Simulation summary

CaZn (Pm-3m, cubic) by phonons alone in r²SCAN, at 300 K => electron MFP at 300 K from r²SCAN 7.5 nm